DFT results

rev-vdW-DF2 gives the reaction Ru(CH2CHCHCH2)(PhEt)(g) + 4 CH3CH2OH(g) → Ru(s) + 4 CH3CHO(g) + 6 C2H4(g) (PhEt: ethylbenzene) (remark: this method missed its lab check, putting depositions too far uphill) a ZPE-uncorrected reaction energy (electronic energies only) of 4.57 eV, a Gibbs reaction energy at 200 °C, all gases at 1 bar each of -0.24 eV, a Gibbs reaction energy at 300 °C, all gases at 1 bar each of -1.10 eV and a Gibbs reaction energy at 400 °C, all gases at 1 bar each of -1.96 eV.
r²SCAN+rVV10//rev-vdW-DF2 gives the reaction Ti(CH3)Cl3(g) + 2 SiHCl3(g) + 4 H2(g) → TiSi2(s) + CH4(g) + 9 HCl(g) (remark: this method missed its lab check, putting depositions too far uphill) a ZPE-uncorrected reaction energy (electronic energies only) of 6.19 eV, a Gibbs reaction energy at 200 °C, all gases at 1 bar each of 4.42 eV, a Gibbs reaction energy at 300 °C, all gases at 1 bar each of 4.04 eV and a Gibbs reaction energy at 400 °C, all gases at 1 bar each of 3.66 eV.
optB88-vdW//rev-vdW-DF2 gives the reaction Sc(Me-amd)3(g) + SiHCl3(g) → ScSi(s) + 4 C2H2(g) + 4 HCN(g) + 13/2 H2(g) + N2(g) + 3 HCl(g) (Me-amd: N,N'-dimethylacetamidinate) (remark: this method missed its lab check, putting depositions too far uphill) a ZPE-uncorrected reaction energy (electronic energies only) of 22.85 eV, a Gibbs reaction energy at 200 °C, all gases at 1 bar each of 9.42 eV, a Gibbs reaction energy at 300 °C, all gases at 1 bar each of 7.11 eV and a Gibbs reaction energy at 400 °C, all gases at 1 bar each of 4.78 eV.
rev-vdW-DF2 gives the reaction Rh(acac)(cod)(g) → Rh(s) + 11/2 C2H2(g) + 2 CO(g) + 4 H2(g) (acac: acetylacetonate, cod: 1,5-cyclooctadiene) (remark: this method missed its lab check, putting depositions too far uphill) a ZPE-uncorrected reaction energy (electronic energies only) of 16.73 eV, a Gibbs reaction energy at 200 °C, all gases at 1 bar each of 7.42 eV, a Gibbs reaction energy at 300 °C, all gases at 1 bar each of 5.79 eV and a Gibbs reaction energy at 400 °C, all gases at 1 bar each of 4.16 eV.